Relaxed structures from a DFT study of Zn at the coincidence interface of Mo(110) with Ti(0001)

They can include metastable forms and reference structures, such as a clean host or a free molecule. Learned potentials proposed many of the starting structures, and made any amorphous part.

A periodic cell (Mo90Ti56Zn), relaxed in r2SCAN with the first 29 atoms held:
147
Lattice="0 7.7175 0 -13.6428 0 0 -0.4604 0.2847 22.5876" pbc="T T T"
Ti -8.291 3.054 19.287
Ti -9.329 5.986 19.28
Ti -10.351 1.197 19.369
Ti -13.25 1.734 19.386
Ti -2.464 1.994 19.376
Ti -5.329 2.305 19.384
Ti -11.328 4.028 19.397
Ti -0.557 4.403 19.378
Ti -3.414 4.654 19.372
Ti -6.286 5.035 19.383
Ti -12.299 6.763 19.404
Ti -1.513 7.059 19.379
Ti -4.371 7.33 19.373
Ti -7.268 7.846 19.357
Mo -0.627 0.633 21.62
Mo -8.83 0.688 21.631
Mo -3.367 0.73 21.611
Mo -9.736 3.237 21.642
Mo -1.538 3.235 21.611
Mo -4.283 3.332 21.618
Mo -13.357 5.752 21.632
Mo -2.453 5.841 21.608
Mo -7.922 5.859 21.638
Mo -5.194 5.923 21.632
Mo -11.559 0.61 21.684
Mo -6.092 0.772 21.662
Mo -12.452 3.169 21.651
Mo -7.003 3.317 21.664
Mo -10.648 5.784 21.671
Mo -4.74 1.707 1.249
Mo -2.01 1.69 1.23
Mo -0.19 4.246 1.238
Mo -2.919 4.271 1.23
Mo -3.83 6.847 1.239
Mo -1.1 6.826 1.232
Mo -12.924 1.672 1.252
Mo -10.181 1.661 1.286
Mo -7.472 1.703 1.296
Mo -11.095 4.232 1.269
Mo -8.373 4.26 1.303
Mo -5.653 4.285 1.258
Mo -12.013 6.81 1.262
Mo -9.275 6.815 1.301
Mo -6.565 6.857 1.275
Mo -11.12 0.395 3.486
Mo -8.38 0.397 3.492
Mo -5.647 0.4 3.486
Mo -2.928 0.403 3.472
Mo -0.208 0.393 3.473
Mo -12.03 2.964 3.477
Mo -9.296 2.973 3.494
Mo -6.556 2.97 3.491
Mo -3.836 2.978 3.476
Mo -1.117 2.97 3.47
Mo -12.939 5.534 3.475
Mo -10.21 5.544 3.49
Mo -7.466 5.541 3.493
Mo -4.742 5.55 3.478
Mo -2.023 5.544 3.468
Mo -12.955 1.677 5.705
Mo -10.216 1.679 5.708
Mo -7.481 1.684 5.718
Mo -4.757 1.686 5.721
Mo -2.036 1.68 5.712
Mo -11.129 4.25 5.712
Mo -8.392 4.254 5.714
Mo -5.665 4.257 5.723
Mo -2.942 4.255 5.713
Mo -0.222 4.251 5.704
Mo -12.044 6.823 5.705
Mo -9.305 6.825 5.716
Mo -6.572 6.83 5.719
Mo -3.85 6.829 5.717
Mo -1.128 6.826 5.708
Mo -11.136 0.384 7.921
Mo -8.4 0.404 7.918
Mo -2.953 0.392 7.947
Mo -0.221 0.375 7.934
Mo -12.051 2.951 7.905
Mo -9.311 2.968 7.927
Mo -1.136 2.956 7.934
Mo -12.958 5.534 7.922
Mo -10.227 5.536 7.915
Mo -7.499 5.545 7.942
Mo -4.772 5.546 7.949
Mo -2.046 5.534 7.939
Mo -5.682 0.404 7.952
Mo -6.593 2.983 7.954
Mo -3.866 2.969 7.95
Mo -12.962 1.623 10.124
Mo -10.229 1.662 10.123
Mo -2.055 1.663 10.146
Mo -11.152 4.209 10.08
Mo -0.243 4.225 10.125
Mo -12.031 6.768 10.14
Mo -9.326 6.833 10.12
Mo -1.142 6.793 10.148
Mo -7.516 1.728 10.165
Mo -4.784 1.71 10.156
Mo -8.445 4.284 10.153
Mo -5.704 4.295 10.166
Mo -2.967 4.255 10.15
Mo -3.875 6.838 10.155
Mo -6.609 6.863 10.156
Ti -12.125 2.775 12.246
Ti -12.965 5.363 12.342
Zn -10.343 5.507 12.292
Ti -13.826 0.272 12.361
Ti -11.098 0.316 12.361
Ti -2.949 0.396 12.396
Ti -5.706 0.503 12.389
Ti -8.419 0.582 12.366
Ti -1.123 2.897 12.373
Ti -9.448 3.039 12.417
Ti -3.876 3.012 12.393
Ti -6.667 3.129 12.428
Ti -2.043 5.494 12.41
Ti -4.824 5.608 12.41
Ti -7.626 5.707 12.386
Ti -13.145 1.611 14.706
Ti -2.421 1.993 14.73
Ti -5.285 2.38 14.742
Ti -11.254 3.872 14.712
Ti -0.465 4.34 14.72
Ti -6.296 5.133 14.747
Ti -12.223 6.651 14.728
Ti -1.443 7.035 14.731
Ti -7.244 0.189 14.809
Ti -10.218 1.199 14.817
Ti -3.4 4.665 14.754
Ti -9.286 6.021 14.793
Ti -4.331 7.375 14.753
Ti -8.201 3.061 14.919
Ti -2.853 0.357 17.05
Ti -0.928 2.658 17.033
Ti -9.724 4.136 17.03
Ti -1.888 5.379 17.037
Ti -10.728 7.026 17.043
Ti -5.713 0.76 17.055
Ti -8.615 1.222 17.084
Ti -11.682 2.148 17.058
Ti -3.803 3.044 17.062
Ti -6.589 3.481 17.076
Ti -12.616 4.911 17.058
Ti -4.769 5.768 17.053
Ti -7.607 6.18 17.056
Ti -13.603 7.649 17.058

A periodic cell (Mo89Ti56Zn), relaxed in r2SCAN with the first 29 atoms held:
146
Lattice="0 7.7175 0 -13.6428 0 0 -0.4604 0.2847 22.5876" pbc="T T T"
Ti -8.291 3.054 19.287
Ti -9.329 5.986 19.28
Ti -10.351 1.197 19.369
Ti -13.25 1.734 19.386
Ti -2.464 1.994 19.376
Ti -5.329 2.305 19.384
Ti -11.328 4.028 19.397
Ti -0.557 4.403 19.378
Ti -3.414 4.654 19.372
Ti -6.286 5.035 19.383
Ti -12.299 6.763 19.404
Ti -1.513 7.059 19.379
Ti -4.371 7.33 19.373
Ti -7.268 7.846 19.357
Mo -0.627 0.633 21.62
Mo -8.83 0.688 21.631
Mo -3.367 0.73 21.611
Mo -9.736 3.237 21.642
Mo -1.538 3.235 21.611
Mo -4.283 3.332 21.618
Mo -13.357 5.752 21.632
Mo -2.453 5.841 21.608
Mo -7.922 5.859 21.638
Mo -5.194 5.923 21.632
Mo -11.559 0.61 21.684
Mo -6.092 0.772 21.662
Mo -12.452 3.169 21.651
Mo -7.003 3.317 21.664
Mo -10.648 5.784 21.671
Mo -1.997 1.692 1.235
Mo -0.178 4.248 1.241
Mo -2.91 4.273 1.231
Mo -3.816 6.849 1.243
Mo -1.088 6.827 1.236
Mo -12.912 1.673 1.25
Mo -10.169 1.664 1.287
Mo -7.458 1.706 1.295
Mo -4.728 1.708 1.251
Mo -11.084 4.236 1.27
Mo -8.363 4.265 1.306
Mo -5.641 4.287 1.261
Mo -12.001 6.813 1.265
Mo -9.263 6.82 1.301
Mo -6.553 6.86 1.279
Mo -11.102 0.398 3.491
Mo -8.361 0.404 3.499
Mo -5.624 0.405 3.489
Mo -2.907 0.406 3.476
Mo -0.186 0.394 3.477
Mo -12.009 2.967 3.487
Mo -9.274 2.978 3.492
Mo -6.534 2.977 3.494
Mo -3.81 2.981 3.482
Mo -1.095 2.969 3.472
Mo -12.917 5.536 3.481
Mo -10.19 5.548 3.496
Mo -7.445 5.547 3.494
Mo -1.997 5.546 3.479
Mo -4.718 5.552 3.485
Mo -12.922 1.687 5.717
Mo -10.188 1.687 5.71
Mo -7.449 1.69 5.715
Mo -4.718 1.694 5.722
Mo -1.987 1.679 5.732
Mo -11.097 4.255 5.708
Mo -8.37 4.265 5.725
Mo -5.63 4.269 5.724
Mo -2.903 4.257 5.723
Mo -0.186 4.253 5.713
Mo -12.015 6.831 5.71
Mo -9.275 6.828 5.715
Mo -6.541 6.838 5.724
Mo -3.809 6.835 5.721
Mo -1.097 6.829 5.714
Mo -11.077 0.398 7.914
Mo -8.376 0.428 7.92
Mo -5.634 0.416 7.946
Mo -11.994 2.949 7.929
Mo -9.282 2.985 7.906
Mo -6.545 2.997 7.938
Mo -12.93 5.49 7.9
Mo -10.222 5.562 7.944
Mo -7.466 5.574 7.936
Mo -13.791 0.351 7.971
Mo -2.906 0.398 7.959
Mo -1.086 2.95 7.965
Mo -3.813 2.977 7.963
Mo -1.998 5.53 7.96
Mo -4.723 5.558 7.958
Mo -12.918 1.613 10.127
Mo -7.445 1.764 10.101
Mo -11.074 4.188 10.148
Mo -8.362 4.289 10.123
Mo -5.642 4.343 10.149
Zn -12.031 6.749 10.133
Mo -1.107 6.769 10.148
Mo -6.546 6.918 10.133
Mo -10.196 1.641 10.159
Mo -4.73 1.739 10.16
Mo -1.979 1.663 10.17
Mo -13.783 4.214 10.153
Mo -2.904 4.252 10.177
Mo -9.251 6.832 10.17
Mo -3.824 6.865 10.166
Ti -2.876 0.391 12.404
Ti -5.745 0.651 12.396
Ti -8.655 1.198 12.429
Ti -11.736 2.264 12.441
Ti -0.982 2.763 12.418
Ti -3.841 3.04 12.405
Ti -6.7 3.339 12.379
Ti -12.657 5.019 12.423
Ti -1.92 5.452 12.402
Ti -4.793 5.697 12.407
Ti -7.684 6.077 12.397
Ti -13.646 7.79 12.351
Ti -9.692 4.139 12.518
Ti -10.672 7.071 12.474
Ti -7.32 0.264 14.7
Ti -10.348 1.09 14.727
Ti -13.245 1.588 14.732
Ti -2.477 2.018 14.736
Ti -5.371 2.458 14.706
Ti -8.286 3.087 14.718
Ti -0.541 4.326 14.731
Ti -3.43 4.72 14.727
Ti -6.354 5.201 14.694
Ti -9.319 5.97 14.744
Ti -12.295 6.587 14.695
Ti -1.497 7.04 14.718
Ti -4.399 7.438 14.72
Ti -11.352 3.837 14.756
Ti -2.874 0.364 17.047
Ti -5.748 0.784 17.041
Ti -6.68 3.509 17.04
Ti -1.913 5.382 17.048
Ti -4.797 5.776 17.047
Ti -8.654 1.289 17.061
Ti -11.673 2.12 17.09
Ti -0.944 2.663 17.055
Ti -3.841 3.066 17.052
Ti -9.683 4.133 17.056
Ti -12.633 4.907 17.088
Ti -7.633 6.247 17.051
Ti -10.717 7.023 17.069
Ti -13.619 7.641 17.063

A periodic cell (Mo89Ti56Zn), relaxed in r2SCAN with the first 29 atoms held:
146
Lattice="0 7.7175 0 -13.6428 0 0 -0.4604 0.2847 22.5876" pbc="T T T"
Ti -8.291 3.054 19.287
Ti -9.329 5.986 19.28
Ti -10.351 1.197 19.369
Ti -13.25 1.734 19.386
Ti -2.464 1.994 19.376
Ti -5.329 2.305 19.384
Ti -11.328 4.028 19.397
Ti -0.557 4.403 19.378
Ti -3.414 4.654 19.372
Ti -6.286 5.035 19.383
Ti -12.299 6.763 19.404
Ti -1.513 7.059 19.379
Ti -4.371 7.33 19.373
Ti -7.268 7.846 19.357
Mo -0.627 0.633 21.62
Mo -8.83 0.688 21.631
Mo -3.367 0.73 21.611
Mo -9.736 3.237 21.642
Mo -1.538 3.235 21.611
Mo -4.283 3.332 21.618
Mo -13.357 5.752 21.632
Mo -2.453 5.841 21.608
Mo -7.922 5.859 21.638
Mo -5.194 5.923 21.632
Mo -11.559 0.61 21.684
Mo -6.092 0.772 21.662
Mo -12.452 3.169 21.651
Mo -7.003 3.317 21.664
Mo -10.648 5.784 21.671
Mo -1.997 1.687 1.231
Mo -0.176 4.243 1.241
Mo -2.905 4.267 1.236
Mo -3.815 6.844 1.241
Mo -1.086 6.823 1.237
Mo -12.911 1.668 1.253
Mo -10.168 1.659 1.285
Mo -7.458 1.701 1.297
Mo -4.725 1.702 1.252
Mo -11.082 4.229 1.272
Mo -8.361 4.259 1.304
Mo -5.639 4.281 1.261
Mo -11.999 6.807 1.262
Mo -9.262 6.813 1.302
Mo -6.549 6.853 1.274
Mo -11.096 0.388 3.493
Mo -8.354 0.392 3.49
Mo -5.62 0.396 3.488
Mo -2.898 0.396 3.479
Mo -0.182 0.383 3.475
Mo -12.003 2.955 3.484
Mo -9.271 2.967 3.498
Mo -6.528 2.966 3.49
Mo -3.806 2.971 3.482
Mo -1.087 2.96 3.48
Mo -12.914 5.526 3.48
Mo -10.187 5.536 3.497
Mo -7.441 5.536 3.496
Mo -4.713 5.544 3.483
Mo -1.995 5.538 3.475
Mo -12.914 1.667 5.712
Mo -10.178 1.666 5.709
Mo -7.451 1.678 5.726
Mo -4.712 1.679 5.721
Mo -1.989 1.668 5.723
Mo -11.098 4.243 5.711
Mo -8.355 4.241 5.714
Mo -2.896 4.247 5.721
Mo -0.182 4.242 5.715
Mo -5.624 4.252 5.724
Mo -12.006 6.817 5.718
Mo -9.267 6.815 5.707
Mo -6.532 6.821 5.718
Mo -3.802 6.821 5.72
Mo -1.074 6.807 5.732
Mo -11.077 0.356 7.917
Mo -8.365 0.399 7.909
Mo -5.621 0.401 7.941
Mo -12.009 2.898 7.9
Mo -9.304 2.977 7.939
Mo -6.54 2.979 7.936
Mo -10.163 5.526 7.911
Mo -7.455 5.557 7.929
Mo -2.894 0.381 7.965
Mo -0.166 0.355 7.962
Mo -1.081 2.935 7.957
Mo -3.804 2.964 7.962
Mo -12.873 5.475 7.966
Mo -4.715 5.54 7.953
Mo -1.988 5.52 7.96
Mo -12.869 1.612 10.141
Mo -10.152 1.589 10.147
Mo -7.437 1.712 10.104
Zn -11.104 4.146 10.142
Mo -13.829 4.161 10.139
Mo -8.328 4.25 10.15
Mo -5.63 4.32 10.145
Mo -11.995 6.738 10.127
Mo -6.532 6.898 10.114
Mo -1.981 1.636 10.177
Mo -4.72 1.736 10.157
Mo -2.902 4.252 10.17
Mo -9.277 6.776 10.162
Mo -3.808 6.846 10.167
Mo -1.055 6.766 10.168
Ti -12.703 5.105 12.348
Ti -2.896 0.392 12.408
Ti -5.755 0.671 12.386
Ti -11.701 2.292 12.437
Ti -0.969 2.792 12.406
Ti -3.844 3.047 12.408
Ti -6.72 3.378 12.39
Ti -1.93 5.456 12.406
Ti -4.799 5.713 12.402
Ti -7.69 6.155 12.403
Ti -13.68 7.806 12.418
Ti -8.708 1.352 12.464
Ti -9.684 4.274 12.488
Ti -10.745 7.207 12.492
Ti -7.333 0.33 14.698
Ti -13.233 1.621 14.736
Ti -2.471 2.037 14.726
Ti -5.38 2.486 14.699
Ti -8.326 3.166 14.729
Ti -11.347 3.88 14.69
Ti -0.543 4.348 14.726
Ti -3.443 4.743 14.726
Ti -6.361 5.248 14.691
Ti -9.344 6.033 14.735
Ti -12.309 6.604 14.735
Ti -1.521 7.051 14.736
Ti -4.415 7.469 14.719
Ti -10.36 1.122 14.759
Ti -2.884 0.38 17.05
Ti -5.755 0.8 17.041
Ti -6.681 3.53 17.037
Ti -1.914 5.391 17.048
Ti -4.799 5.792 17.046
Ti -7.642 6.266 17.044
Ti -8.657 1.31 17.067
Ti -11.676 2.15 17.088
Ti -0.954 2.675 17.056
Ti -3.844 3.077 17.051
Ti -9.701 4.169 17.059
Ti -12.637 4.913 17.078
Ti -10.716 7.044 17.078
Ti -13.623 7.661 17.075

A periodic cell (Mo89Ti56Zn), relaxed in r2SCAN with the first 29 atoms held:
146
Lattice="0 7.7175 0 -13.6428 0 0 -0.4604 0.2847 22.5876" pbc="T T T"
Ti -8.291 3.054 19.287
Ti -9.329 5.986 19.28
Ti -10.351 1.197 19.369
Ti -13.25 1.734 19.386
Ti -2.464 1.994 19.376
Ti -5.329 2.305 19.384
Ti -11.328 4.028 19.397
Ti -0.557 4.403 19.378
Ti -3.414 4.654 19.372
Ti -6.286 5.035 19.383
Ti -12.299 6.763 19.404
Ti -1.513 7.059 19.379
Ti -4.371 7.33 19.373
Ti -7.268 7.846 19.357
Mo -0.627 0.633 21.62
Mo -8.83 0.688 21.631
Mo -3.367 0.73 21.611
Mo -9.736 3.237 21.642
Mo -1.538 3.235 21.611
Mo -4.283 3.332 21.618
Mo -13.357 5.752 21.632
Mo -2.453 5.841 21.608
Mo -7.922 5.859 21.638
Mo -5.194 5.923 21.632
Mo -11.559 0.61 21.684
Mo -6.092 0.772 21.662
Mo -12.452 3.169 21.651
Mo -7.003 3.317 21.664
Mo -10.648 5.784 21.671
Mo -1.999 1.698 1.233
Mo -2.909 4.279 1.235
Mo -0.179 4.254 1.238
Mo -1.09 6.834 1.235
Mo -3.82 6.856 1.238
Mo -12.914 1.681 1.252
Mo -10.169 1.673 1.285
Mo -7.46 1.715 1.3
Mo -4.728 1.715 1.253
Mo -11.083 4.242 1.271
Mo -8.362 4.272 1.303
Mo -5.643 4.295 1.26
Mo -12.003 6.822 1.263
Mo -9.265 6.827 1.303
Mo -6.553 6.867 1.279
Mo -11.102 0.413 3.49
Mo -8.362 0.418 3.495
Mo -5.627 0.417 3.491
Mo -2.906 0.418 3.481
Mo -0.187 0.408 3.478
Mo -12.011 2.981 3.484
Mo -9.278 2.992 3.5
Mo -6.534 2.989 3.495
Mo -3.817 2.995 3.478
Mo -1.096 2.984 3.474
Mo -12.92 5.551 3.482
Mo -10.189 5.563 3.49
Mo -7.447 5.562 3.497
Mo -4.719 5.565 3.485
Mo -2.004 5.558 3.47
Mo -12.927 1.705 5.707
Mo -10.191 1.703 5.715
Mo -7.453 1.711 5.721
Mo -4.721 1.713 5.724
Mo -2.006 1.706 5.713
Mo -11.104 4.281 5.71
Mo -8.363 4.281 5.713
Mo -5.632 4.289 5.725
Mo -2.897 4.273 5.732
Mo -0.19 4.279 5.716
Mo -12.011 6.848 5.705
Mo -1.096 6.845 5.714
Mo -9.286 6.857 5.727
Mo -6.544 6.861 5.725
Mo -3.814 6.852 5.724
Mo -11.134 0.437 7.948
Mo -0.201 0.373 7.898
Mo -8.385 0.456 7.931
Mo -11.987 2.997 7.915
Mo -9.289 3.022 7.912
Mo -6.549 3.018 7.942
Mo -12.908 5.548 7.936
Mo -10.194 5.578 7.906
Mo -7.465 5.599 7.938
Mo -5.636 0.44 7.954
Mo -2.912 0.415 7.96
Mo -3.818 3 7.959
Mo -1.061 2.953 7.976
Mo -4.727 5.579 7.961
Mo -2 5.552 7.967
Zn -12.957 1.637 10.118
Mo -7.451 1.8 10.118
Mo -13.831 4.219 10.134
Mo -8.362 4.354 10.109
Mo -11.993 6.796 10.142
Mo -9.278 6.882 10.14
Mo -6.556 6.953 10.142
Mo -10.169 1.709 10.181
Mo -2.026 1.671 10.152
Mo -4.739 1.767 10.163
Mo -11.107 4.238 10.155
Mo -2.896 4.286 10.171
Mo -5.646 4.357 10.156
Mo -1.053 6.831 10.158
Mo -3.821 6.873 10.176
Ti -2.86 0.393 12.401
Ti -5.734 0.64 12.406
Ti -8.634 1.094 12.403
Ti -11.651 2.123 12.438
Ti -0.94 2.747 12.358
Ti -3.814 3.045 12.403
Ti -6.683 3.319 12.39
Ti -12.695 4.989 12.414
Ti -1.923 5.433 12.414
Ti -4.784 5.693 12.406
Ti -7.648 6.028 12.389
Ti -13.598 7.716 12.416
Ti -9.623 3.982 12.483
Ti -10.648 6.895 12.531
Ti -7.315 0.212 14.7
Ti -10.308 1.03 14.739
Ti -13.227 1.57 14.698
Ti -2.449 2.008 14.721
Ti -5.348 2.428 14.712
Ti -8.26 3.01 14.717
Ti -11.334 3.809 14.72
Ti -0.547 4.291 14.729
Ti -3.431 4.703 14.739
Ti -6.338 5.17 14.702
Ti -9.264 5.875 14.743
Ti -1.49 7.022 14.725
Ti -4.382 7.416 14.725
Ti -12.303 6.545 14.754
Ti -2.871 0.355 17.046
Ti -5.745 0.768 17.041
Ti -0.938 2.641 17.044
Ti -6.672 3.494 17.041
Ti -9.675 4.101 17.049
Ti -1.9 5.369 17.045
Ti -4.79 5.765 17.05
Ti -8.639 1.268 17.066
Ti -11.672 2.097 17.078
Ti -3.829 3.05 17.051
Ti -12.626 4.877 17.089
Ti -7.628 6.227 17.058
Ti -10.695 6.984 17.067
Ti -13.611 7.634 17.074

A periodic cell (Mo89Ti56Zn), relaxed in r2SCAN with the first 29 atoms held:
146
Lattice="0 7.7175 0 -13.6428 0 0 -0.4604 0.2847 22.5876" pbc="T T T"
Ti -8.291 3.054 19.287
Ti -9.329 5.986 19.28
Ti -10.351 1.197 19.369
Ti -13.25 1.734 19.386
Ti -2.464 1.994 19.376
Ti -5.329 2.305 19.384
Ti -11.328 4.028 19.397
Ti -0.557 4.403 19.378
Ti -3.414 4.654 19.372
Ti -6.286 5.035 19.383
Ti -12.299 6.763 19.404
Ti -1.513 7.059 19.379
Ti -4.371 7.33 19.373
Ti -7.268 7.846 19.357
Mo -0.627 0.633 21.62
Mo -8.83 0.688 21.631
Mo -3.367 0.73 21.611
Mo -9.736 3.237 21.642
Mo -1.538 3.235 21.611
Mo -4.283 3.332 21.618
Mo -13.357 5.752 21.632
Mo -2.453 5.841 21.608
Mo -7.922 5.859 21.638
Mo -5.194 5.923 21.632
Mo -11.559 0.61 21.684
Mo -6.092 0.772 21.662
Mo -12.452 3.169 21.651
Mo -7.003 3.317 21.664
Mo -10.648 5.784 21.671
Mo -1.996 1.695 1.233
Mo -2.907 4.276 1.236
Mo -0.175 4.252 1.242
Mo -1.087 6.832 1.237
Mo -3.813 6.852 1.239
Mo -12.911 1.678 1.25
Mo -10.166 1.668 1.287
Mo -7.458 1.713 1.295
Mo -4.726 1.712 1.254
Mo -11.08 4.239 1.27
Mo -8.359 4.269 1.306
Mo -5.639 4.291 1.26
Mo -11.998 6.817 1.264
Mo -9.259 6.824 1.302
Mo -6.55 6.865 1.278
Mo -11.097 0.408 3.486
Mo -8.353 0.411 3.499
Mo -5.617 0.416 3.484
Mo -2.901 0.416 3.48
Mo -0.179 0.402 3.479
Mo -12.002 2.976 3.486
Mo -9.269 2.987 3.498
Mo -6.526 2.985 3.494
Mo -3.804 2.992 3.479
Mo -1.088 2.979 3.477
Mo -12.912 5.545 3.478
Mo -10.184 5.557 3.496
Mo -7.438 5.556 3.496
Mo -4.714 5.563 3.487
Mo -1.994 5.557 3.477
Mo -12.914 1.7 5.713
Mo -10.179 1.698 5.709
Mo -7.439 1.703 5.72
Mo -4.722 1.71 5.736
Mo -1.991 1.695 5.721
Mo -11.092 4.275 5.715
Mo -8.349 4.274 5.71
Mo -5.617 4.279 5.72
Mo -2.898 4.27 5.722
Mo -0.177 4.27 5.718
Mo -11.995 6.839 5.725
Mo -9.268 6.848 5.706
Mo -3.803 6.849 5.724
Mo -1.084 6.837 5.719
Mo -6.531 6.855 5.721
Mo -11.08 0.404 7.905
Mo -8.369 0.443 7.924
Mo -0.166 0.394 7.947
Mo -11.99 2.963 7.919
Mo -9.286 2.994 7.914
Mo -12.894 5.535 7.941
Mo -10.138 5.545 7.945
Mo -7.427 5.618 7.897
Mo -5.624 0.441 7.959
Mo -2.896 0.416 7.966
Mo -6.565 3.042 7.965
Mo -3.803 2.995 7.959
Mo -1.076 2.975 7.954
Mo -4.71 5.58 7.958
Mo -1.986 5.551 7.964
Mo -12.909 1.626 10.119
Mo -7.437 1.786 10.109
Mo -13.81 4.193 10.149
Mo -5.61 4.349 10.136
Zn -8.328 4.369 10.127
Mo -11.992 6.817 10.127
Mo -9.274 6.925 10.139
Mo -6.58 6.905 10.142
Mo -4.738 1.739 10.161
Mo -1.99 1.662 10.168
Mo -10.157 1.752 10.155
Mo -11.098 4.275 10.168
Mo -2.895 4.256 10.173
Mo -1.074 6.773 10.163
Mo -3.815 6.871 10.174
Ti -6.71 3.314 12.333
Ti -2.89 0.375 12.408
Ti -5.748 0.645 12.407
Ti -8.624 1.112 12.392
Ti -11.713 2.202 12.448
Ti -0.981 2.75 12.412
Ti -3.856 3.025 12.404
Ti -12.702 5.023 12.42
Ti -1.938 5.432 12.415
Ti -4.806 5.68 12.39
Ti -7.7 6.085 12.417
Ti -13.661 7.772 12.403
Ti -9.687 4.056 12.468
Ti -10.691 6.968 12.502
Ti -7.336 0.229 14.702
Ti -10.331 1.056 14.716
Ti -13.251 1.581 14.744
Ti -2.484 2.002 14.729
Ti -5.388 2.439 14.701
Ti -8.3 3.046 14.675
Ti -11.35 3.831 14.74
Ti -0.561 4.305 14.739
Ti -3.445 4.705 14.735
Ti -6.368 5.169 14.689
Ti -9.311 5.901 14.726
Ti -12.326 6.573 14.746
Ti -1.517 7.021 14.73
Ti -4.411 7.416 14.722
Ti -2.883 0.355 17.048
Ti -5.754 0.776 17.043
Ti -6.693 3.499 17.03
Ti -1.917 5.373 17.049
Ti -4.807 5.768 17.044
Ti -8.655 1.287 17.06
Ti -11.672 2.102 17.084
Ti -0.954 2.651 17.057
Ti -3.849 3.057 17.05
Ti -9.678 4.117 17.053
Ti -12.636 4.887 17.09
Ti -7.641 6.234 17.054
Ti -10.704 7.001 17.062
Ti -13.628 7.635 17.079

A periodic cell (Mo89Ti56Zn), relaxed in r2SCAN with the first 29 atoms held:
146
Lattice="0 7.7175 0 -13.6428 0 0 -0.4604 0.2847 22.5876" pbc="T T T"
Ti -8.291 3.054 19.287
Ti -9.329 5.986 19.28
Ti -10.351 1.197 19.369
Ti -13.25 1.734 19.386
Ti -2.464 1.994 19.376
Ti -5.329 2.305 19.384
Ti -11.328 4.028 19.397
Ti -0.557 4.403 19.378
Ti -3.414 4.654 19.372
Ti -6.286 5.035 19.383
Ti -12.299 6.763 19.404
Ti -1.513 7.059 19.379
Ti -4.371 7.33 19.373
Ti -7.268 7.846 19.357
Mo -0.627 0.633 21.62
Mo -8.83 0.688 21.631
Mo -3.367 0.73 21.611
Mo -9.736 3.237 21.642
Mo -1.538 3.235 21.611
Mo -4.283 3.332 21.618
Mo -13.357 5.752 21.632
Mo -2.453 5.841 21.608
Mo -7.922 5.859 21.638
Mo -5.194 5.923 21.632
Mo -11.559 0.61 21.684
Mo -6.092 0.772 21.662
Mo -12.452 3.169 21.651
Mo -7.003 3.317 21.664
Mo -10.648 5.784 21.671
Mo -4.724 1.719 1.249
Mo -1.998 1.703 1.234
Mo -2.907 4.283 1.233
Mo -0.178 4.26 1.238
Mo -1.087 6.839 1.237
Mo -3.817 6.86 1.243
Mo -12.91 1.684 1.252
Mo -10.166 1.678 1.285
Mo -7.457 1.72 1.298
Mo -11.08 4.247 1.271
Mo -8.36 4.279 1.303
Mo -5.64 4.299 1.263
Mo -11.998 6.825 1.263
Mo -9.26 6.832 1.303
Mo -6.55 6.872 1.279
Mo -11.096 0.423 3.492
Mo -8.355 0.428 3.496
Mo -5.622 0.429 3.494
Mo -2.902 0.43 3.479
Mo -0.182 0.417 3.476
Mo -12.007 2.99 3.479
Mo -9.271 3.001 3.499
Mo -6.526 3.001 3.49
Mo -3.81 3.005 3.482
Mo -1.089 2.993 3.476
Mo -12.913 5.56 3.481
Mo -10.185 5.573 3.496
Mo -7.439 5.571 3.497
Mo -4.712 5.576 3.483
Mo -1.996 5.569 3.477
Mo -12.908 1.715 5.722
Mo -10.183 1.723 5.707
Mo -7.443 1.729 5.717
Mo -4.714 1.727 5.727
Mo -1.994 1.714 5.72
Mo -11.095 4.293 5.707
Mo -8.352 4.294 5.718
Mo -5.634 4.305 5.738
Mo -2.901 4.29 5.721
Mo -0.182 4.292 5.713
Mo -12.007 6.87 5.713
Mo -9.263 6.866 5.71
Mo -6.53 6.873 5.72
Mo -3.807 6.865 5.724
Mo -1.087 6.861 5.719
Mo -11.05 0.421 7.941
Mo -0.167 0.42 7.944
Mo -8.344 0.501 7.897
Mo -11.992 3 7.907
Mo -9.284 3.042 7.916
Mo -12.903 5.559 7.929
Mo -10.196 5.59 7.911
Mo -2.9 0.435 7.967
Mo -5.624 0.466 7.956
Mo -6.54 3.043 7.956
Mo -3.809 3.019 7.966
Mo -1.082 2.996 7.95
Mo -7.479 5.644 7.959
Mo -4.717 5.598 7.958
Mo -1.988 5.575 7.96
Mo -12.911 1.688 10.114
Mo -10.187 1.819 10.142
Mo -7.49 1.799 10.136
Mo -13.817 4.22 10.131
Mo -8.349 4.39 10.105
Zn -9.253 6.977 10.138
Mo -6.527 6.966 10.128
Mo -1.991 1.672 10.168
Mo -4.732 1.774 10.171
Mo -11.068 4.349 10.159
Mo -2.906 4.282 10.171
Mo -5.655 4.361 10.156
Mo -1.079 6.801 10.16
Mo -12.019 6.868 10.154
Mo -3.812 6.877 10.174
Ti -7.65 5.998 12.333
Ti -2.88 0.375 12.414
Ti -5.746 0.623 12.389
Ti -8.648 1.087 12.435
Ti -0.959 2.735 12.404
Ti -3.826 3.03 12.408
Ti -6.684 3.316 12.407
Ti -9.577 3.852 12.428
Ti -12.67 4.961 12.426
Ti -1.926 5.419 12.412
Ti -4.798 5.679 12.406
Ti -13.654 7.725 12.416
Ti -11.673 2.033 12.465
Ti -10.668 6.838 12.482
Ti -10.302 0.966 14.719
Ti -13.255 1.559 14.746
Ti -2.465 1.99 14.732
Ti -5.359 2.405 14.713
Ti -8.277 2.971 14.716
Ti -11.315 3.784 14.702
Ti -0.548 4.284 14.737
Ti -3.438 4.686 14.734
Ti -6.357 5.151 14.698
Ti -9.275 5.83 14.679
Ti -12.306 6.542 14.747
Ti -1.512 7.001 14.734
Ti -4.395 7.4 14.731
Ti -7.33 7.891 14.697
Ti -2.875 0.346 17.048
Ti -5.755 0.759 17.039
Ti -6.677 3.485 17.044
Ti -9.678 4.105 17.046
Ti -1.907 5.358 17.047
Ti -4.798 5.758 17.047
Ti -7.646 6.216 17.049
Ti -8.647 1.259 17.074
Ti -11.656 2.08 17.076
Ti -0.946 2.637 17.06
Ti -3.839 3.042 17.053
Ti -12.624 4.858 17.083
Ti -10.685 6.965 17.064
Ti -13.614 7.616 17.078
